Nb3Al2C (P4132)
functional: r2SCAN meta-GGA
total magnetic moment per atom: 0.00 μB per atom